Calculated properties

We ran HSE06 on Y2Ru2Zn (space group Immm) (+2.4% shear strain between [010] and [100]) and found that its electronic density of states near the Fermi level (within about 0.2 eV) is 0.454 states/eV per atom, its strain energy is 1.564 meV per atom and its shear stress σ_s is 1.046 GPa.
We ran HSE06 on intermetallic Nb5Pd (space group #65) (+1% (010) biaxial strain) and found that its lowest optical-branch frequency at the BZ center (negative for an imaginary mode) is 100.6 cm^-1.
We ran HSE06 on Pb3SnS4 (lead tin sulfide) (space group #166) (+2.4% (0001) biaxial strain, out-of-plane dimension fixed) and found that its calculated direct gap E_g,dir is 0.729 eV, its strain energy is 11.52 meV per atom and its mean in-plane normal stress in the tension-positive convention is 2.808 GPa.
When CdCN2 (space group R-3m) is calculated with WC, the electronic density of states near the Fermi level (within about 0.2 eV) is 0.150 states/eV per atom and the ⟨v_F⟩ is 3.494 10⁵ m/s.